Computed values

LaFeO3 (space group Imma) by r²SCAN+rVV10 => density of states within about 0.4 eV of the Fermi energy 0.189 states/eV per atom, spin polarization around the Fermi energy -31.43 %, largest atomic spin magnetic moment 4.025 μB; vs lab value: LaFeO3 (Pnma): ordered moment 4.6 μB (for Fe)
In5Ga2Sn4 (space group C2/m), neutral Sn vacancy (8-fold site), 33-atom cell by SOGGA => density of states within about 0.4 eV of the Fermi energy 0.482 states/eV per atom
Mo3S3Br (space group R-3), neutral Mo vacancy, 28-atom cell by DFT (r2SCAN) => density of states within about 0.4 eV of the Fermi energy 0.405 states/eV per atom
ZrTi<sub>6</sub>Sb<sub>6</sub> (space group P6/mmm, no. 191) by vdW-DF2 => density of states within about 0.4 eV of the Fermi energy 0.623 states/eV per atom
Y<sub>4</sub>O (space group Pm-3m, no. 221) by DFT-PBEsol => density of states within about 0.4 eV of the Fermi energy 1.118 states/eV per atom
LaMn<sub>2</sub>Al<sub>2</sub>C (space group P4/mmm, no. 123), neutral lanthanum vacancy defect (VLa), 24-atom cell by DFT (r2SCAN) => density of states within about 0.4 eV of the Fermi energy 0.559 states/eV per atom, spin polarization around the Fermi energy 18.29 %
Hf5TaC4N2 (space group P-3m1), Na substituting for Hf (site 3 of 3), 1 in 15 by DFT (r2SCAN) => density of states within about 0.4 eV of the Fermi energy 0.180 states/eV per atom
TiRh<sub>3</sub> (space group P6<sub>3</sub>/mmc, no. 194) by hybrid DFT (HSE06) => density of states within about 0.4 eV of the Fermi energy 0.598 states/eV per atom
Sr<sub>2</sub>Pd<sub>6</sub>BSi (space group R-3m, no. 166) by r²SCAN+SOC => density of states within about 0.4 eV of the Fermi energy 0.386 states/eV per atom
rock-salt CdO, gadolinium substitutional on cadmium (GdCd), 1 in 16 by AM05+U => density of states within about 0.4 eV of the Fermi energy 0.039 states/eV per atom, spin polarization around the Fermi energy 0.27 %, M<sub>tot</sub> per cell 7.002 μB, largest atomic spin magnetic moment 6.857 μB
HfPt<sub>3</sub>Se<sub>5</sub>Te<sub>3</sub> (space group P3m1, no. 156), arsenic substitutional on tellurium (AsTe) (site 2 of 3), 1 in 9 by HSE06+D3(BJ) => density of states within about 0.4 eV of the Fermi energy 0.136 states/eV per atom
Zr2Ta2Se7S (space group Pm), close pair by DFT (LDA) => density of states within about 0.4 eV of the Fermi energy 0.397 states/eV per atom
Sr8Pd5Au (space group I-4), neutral Au interstitial, 28-atom cell by DFT (r2SCAN) => density of states within about 0.4 eV of the Fermi energy 0.445 states/eV per atom
ZrWGe (space group Pnma, no. 62) by DFT-PBEsol => density of states within about 0.4 eV of the Fermi energy 0.413 states/eV per atom
Ti6MoFe (space group I4/mmm) by DFT-PBEsol => density of states within about 0.4 eV of the Fermi energy 1.407 states/eV per atom
Ba2Rh3PdSb4 (space group P-4m2) by hybrid DFT (HSE06) => density of states within about 0.4 eV of the Fermi energy 0.466 states/eV per atom
AlB2-type ScZn<sub>2</sub>, neutral scandium vacancy defect (VSc), 36-atom cell by DFT (LDA) => density of states within about 0.4 eV of the Fermi energy 0.662 states/eV per atom
NbIr3 (space group Pm-3m), W substituting for Nb, 1 in 8 by vdW-DF-cx => density of states within about 0.4 eV of the Fermi energy 0.426 states/eV per atom
Y<sub>2</sub>PdGa<sub>7</sub> (space group P-4m2, no. 115), neutral gallium-on-yttrium antisite (GaY), 30-atom cell by DFT (r2SCAN) => density of states within about 0.4 eV of the Fermi energy 0.285 states/eV per atom
Sr<sub>2</sub>AuBi (space group P4/mmm, no. 123) by r²SCAN+SOC => density of states within about 0.4 eV of the Fermi energy 0.329 states/eV per atom
Pt<sub>2</sub>CuGa<sub>3</sub> (space group R-3c, no. 167), neutral platinum vacancy defect (VPt), 24-atom cell by MGGAC => density of states within about 0.4 eV of the Fermi energy 0.365 states/eV per atom
CsSnSb (space group C2/m) by r²SCAN+SOC => density of states within about 0.4 eV of the Fermi energy 0.151 states/eV per atom
α-Ti, substitutional cadmium (CdTi), 1 in 36 by DFT (r2SCAN) => density of states within about 0.4 eV of the Fermi energy 1.132 states/eV per atom
IrNi<sub>2</sub>Sb<sub>6</sub> (space group P-31m, no. 162) by SCAN => density of states within about 0.4 eV of the Fermi energy 0.323 states/eV per atom
BaLaNiRuO<sub>6</sub> (space group I-4, no. 82), gallium substitutional on ruthenium (GaRu), 1 in 4 by DFT-PBEsol (remark: doubtful: the moment doesn't fit the electron count, so bands are partly filled on this k-mesh) => density of states within about 0.4 eV of the Fermi energy 0.387 states/eV per atom, spin polarization around the Fermi energy 27.65 %, M<sub>tot</sub> per cell 14.53 μB, largest atomic spin magnetic moment 1.529 μB
Au<sub>6</sub>AgSn<sub>8</sub> (space group R-3, no. 148) by DFT (r2SCAN) => density of states within about 0.4 eV of the Fermi energy 0.381 states/eV per atom
Ca<sub>2</sub>Pd<sub>4</sub>AlGe<sub>3</sub> (space group P-4m2, no. 115), lead substitutional on aluminum (PbAl), 1 in 4 by DFT (r2SCAN) => density of states within about 0.4 eV of the Fermi energy 0.476 states/eV per atom
Ta<sub>2</sub>Fe<sub>3</sub>Sn (space group P6<sub>3</sub>/mmc, no. 194), neutral tantalum-on-tin antisite (TaSn), 36-atom cell by hybrid DFT (HSE06) => density of states within about 0.4 eV of the Fermi energy 0.597 states/eV per atom, spin polarization around the Fermi energy 2.62 %, M<sub>tot</sub> per cell 51.09 μB, largest atomic spin magnetic moment 3.066 μB
In5GaAs2Sb4 (space group Pm) by DFT (LDA) => density of states within about 0.4 eV of the Fermi energy 0.492 states/eV per atom
Ti<sub>3</sub>ZnN (space group Cmcm, no. 63), copper substitutional on zinc (CuZn), 16.7% Cu by DFT (r2SCAN) => density of states within about 0.4 eV of the Fermi energy 0.663 states/eV per atom
VCo<sub>7</sub> (space group Fm-3m, no. 225) by DFT-PBEsol (remark: doubtful) => density of states within about 0.4 eV of the Fermi energy 1.244 states/eV per atom, spin polarization around the Fermi energy -33.40 %, largest atomic spin magnetic moment 1.597 μB
Zr7TiN8 (space group P4/mmm), neutral H interstitial, 32-atom cell by r²SCAN+SOC => density of states within about 0.4 eV of the Fermi energy 0.326 states/eV per atom